With r2SCAN+rVV10, we obtain for neutral Va_Sn in PbSnTe2 in R-3m, No. 166 (Sn-rich) an unrelaxed E_form of 0.91 eV and a ΔM_tot of 0.0 μB.

Calculations on Sb_Te in ordered BeTe0.75Se0.25 in P-4m2, No. 115 (1a position (0, 0, 0), optimal growth conditions for forming this defect) with r2SCAN with HSE06 band edges yield a formation energy ΔE_f with the Fermi level at the center of the bandgap of 0.54 eV.

With r²SCAN, we obtain for a (010)-oriented surface of Ba8RhPtAu2 in P2/m, No. 10 (half a layer of Ba2Rh termination above Ba2Au) a work function φ of 2.1 eV.

With HSE, we obtain for O_i in Ag2Ta4O11 in R-3c, No. 167 a transition level ε(2+/+) measured from the VBM of 0.44 eV, a transition level ε(2+/+) measured down from the CBM of 3.68 eV, a transition level ε(+/0) measured from the VBM of 1.12 eV, a transition level ε(+/0) measured down from the CBM of 3.01 eV, a transition level ε(0/2-) measured from the VBM of 1.63 eV and a transition level ε(0/2-) measured down from the CBM of 2.50 eV.

With HSE, we obtain for a (001)-oriented surface of MgAlCrO4 spinel in Imma, No. 74 (half a layer of Al2O4 termination above Mg, from the bulk band edges) an electron affinity (EA) of 3.2 eV.

With r²SCAN, we obtain for a (10-12)-oriented surface of PrAuSn in P63/mmc, No. 194 (AuSn termination above 2 Pr) a work function φ of 3.3 eV.

Calculations on S_Te in Cu2Al2TeS3 in C2, No. 5 (defect formation energy minimized over growth conditions) with r2SCAN with HSE06 band edges (remark: Its formation energy is below zero at every Fermi level, so either the crystal takes up this defect in bulk, or a competing phase that would limit it isn't listed) yield a formation energy in the 0 charge state with the Fermi level at the valence band maximum of -0.15 eV, a formation energy in the -1 charge state with the Fermi level at the valence band maximum of 2.60 eV and a formation energy in the -2 charge state with the Fermi level at the valence band maximum of 4.83 eV.

Calculations on a (103)-oriented surface of CaYCu4Si4 in P4/mmm, No. 123 (2 Cu termination above 2 Si) with r²SCAN yield a Δz of surface Cu (positive away from the slab center) of -0.34 Å.

Calculations on neutral Va_C in post-aragonite barium carbonate (C-rich) with r²SCAN yield a ΔM_tot of 0.0 μB.

Calculations on V on W's site in 2H-WTe2 in P63/mmc (in the growth that favours it most) with r2SCAN+rVV10 with HSE06 band edges yield a formation energy ΔE_f with the Fermi level at the center of the bandgap of 0.49 eV.

Calculations on As on Ge's site in beta-GeSe2 in P21/c (site 4e at 0.16 0.5 0.3) with DD-RSH-CAM yield a zero-phonon transition energy for electron capture by the q = +1 defect of 1.64 eV, a Franck–Condon shift for electron capture at charge +1 of 0.69 eV, an avg. phonon energy (e⁻ capture at q = +1) of 24 meV, a lower limit on the Huang–Rhys factor for electron capture by a center of charge +1 of 28.3, a classical NMP barrier (e⁻ capture, initial charge state +1) of 0.33 eV and a PL peak position for radiative electron capture by the +1 charge state of 0.95 eV.

Calculations on a (10-11)-oriented surface of nickel trifluoride in R-3, No. 148 (F termination above F and Ni, from the bulk band edges) with r2SCAN+U (remark: The electron affinity lies outside the usual range, so it may be wrong) yield an ionization potential of 10.8 eV.

With r²SCAN, we obtain for Al and Si on each other's sites in CoAlSi in P21/m (charge: 0) an antisite pair formation energy (nearby sites) of 0.23 eV.

With r²SCAN, we obtain for a (10-10)-oriented surface of Ti4AlC3 in P63/mmc, No. 194 (Al (out of Ti2AlC2) termination above 2 Ti (out of Ti4C2), 2 C (out of Ti2AlC2), Ti2Al (out of Ti2AlC2), Ti2C2 (out of Ti4C2), Ti2C2 (out of Ti2AlC2) and Ti2AlC2) an average surface stress (f_xx + f_yy)/2 (positive in tension) of 1.5 N/m.

Calculations on N_Te in InSiTe3 in C2/m, No. 12 (8j, frac. coords. 0.24 0.17 0.74) with r2SCAN+rVV10 with HSE06 band edges yield a transition level ε(+/-) measured from the VBM of 0.65 eV and a transition level ε(+/-) measured down from the CBM of 0.44 eV.

With HSE, we obtain for the N_i–H_i complex in wurtzite aluminum nitride in P63mc, No. 186 (remark: H_i–N_i(-4) may not be converged) a transition level ε(2-/4-) measured from the VBM of 5.40 eV and a transition level ε(2-/4-) measured down from the CBM of 0.20 eV.

Calculations on a (110)-oriented surface of Y3Ir2 in I4/mcm, No. 140 (Ir termination above 4 Y and, on the other side, Y8Ir10 termination above Ir) with r²SCAN yield an averaged surface energy E_surf of 1.36 J m-2 and a mean tensile surface stress averaged over in-plane directions of 0.7 N/m.

Calculations on a (101)-oriented surface of BaMnO(BO3) in Pnma, No. 62 (O (out of BaO3) termination above B, Ba, BaO2 (out of BaO3) and O) with r2SCAN+U yield an atom-projected moment m of the Mn atoms closest to the surface of 3.27 μB.

Calculations on Rb_i in hexagonal rubidium antimonide in P63/mmc, No. 194 (defect formation energy minimized over growth conditions) with r2SCAN+rVV10 with HSE06 band edges yield a formation energy in the +1 charge state with the Fermi level at the valence band maximum of -0.73 eV and a formation energy in the 0 charge state with the Fermi level at the valence band maximum of -0.10 eV.

Calculations on a (103)-oriented surface of ThSiSe in I4/mmm, No. 139 (half a layer of Si termination above Se) with r²SCAN yield a work function φ of 4.3 eV.

Calculations on a (110)-oriented surface of Ag2CdGeTeSe3 in Cm, No. 8 (half a layer of Se termination above Cd and, on the other side, half a layer of Se termination above Ag and Se) with r2SCAN+rVV10 yield an averaged surface energy E_surf of 0.51 J m-2 and a mean tensile surface stress averaged over in-plane directions of 0.3 N/m.

Calculations on a self-trapped hole polaron in AgGaSiSe4 in I-4, No. 82 with r2SCAN+rVV10 (remark: no self-trapped carrier was found) yield a self-trapping energy of 0.00 eV.

Calculations on Al on Mg's site in Mg2SnS4 in Pnma (site 4a at 0 0 0, in the growth that favours it most) with r2SCAN with HSE06 band edges yield a formation energy in the +1 charge state with the Fermi level at the valence band maximum of -1.23 eV and a formation energy in the -1 charge state with the Fermi level at the valence band maximum of 4.26 eV.

With r²SCAN, we obtain for a (100)-oriented surface of rubidium chlorochromate in P21/c, No. 14 (Cl termination above CrO, from the bulk band edges) an ionization potential of 7.9 eV.

Calculations on Zn on S's site in 15R-ZnS in R3m (site 3a at 0 0 0.32) with r2SCAN with HSE06 band edges (remark: further charges may be stable) yield a zero-phonon transition energy for electron capture by the q = +2 defect of 1.74 eV, a Franck–Condon shift for electron capture at charge +2 of 0.67 eV, an avg. phonon energy (e⁻ capture at q = +2) of 19 meV, a lower limit on the Huang–Rhys factor for electron capture by a center of charge +2 of 35.6, a classical NMP barrier (e⁻ capture, initial charge state +2) of 0.43 eV and a PL peak position for radiative electron capture by the +2 charge state of 1.07 eV.

With r²SCAN, we obtain for a (100)-oriented surface of Sr6Y2Al4O15 in C2, No. 5 (O termination above O and Al, from the bulk band edges) an electron affinity (EA) of 1.6 eV.

With r2SCAN+rVV10 with HSE06 band edges, we obtain for Sn_In in AgIn3P2Te2 in P-4m2, No. 115 (1d (0, 0, 0.5), growth limit minimizing the defect's ΔH_f) (remark: further charges may be stable) a formation energy ΔE_f with the Fermi level at the center of the bandgap of 0.46 eV.

With r²SCAN, we obtain for a dilute Au solute in Ru2Si in Pnma (remark: it replaces Ru) a ΔH_sol at saturation of 1.01 eV and a volume change of 3.7 Å³ per solute atom.

With r²SCAN, we obtain for the (100) surface of SrCu2(SeO3)2Cl2 in P21 (ending in O over SrSeCl) an atom-projected moment m of the Cu atoms closest to the surface of 0.62 μB.

With r²SCAN, we obtain for a (20-1)-oriented surface of Zn3Mn3O8 in C2/m, No. 12 (Zn termination above Zn and O, from the bulk band edges) an ionization potential of 4.8 eV.

Calculations on a (110)-oriented surface of Ag2MgInF7 weberite (half a layer of F termination above F and 2 F, from the bulk band edges) with HSE yield an ionization potential of 8.0 eV.

Calculations on the (110) surface of LaFe4Al8 in I4/mmm (ending in half a plane of LaFe2 over 2 Al) with r²SCAN yield a γ_surf of 1.9 J m-2.